rhombohedral Ag₂HfI₆ (#148) by r²SCAN+D3(BJ) → harmonic average of the effective mass of holes over crystal directions 0.816 m0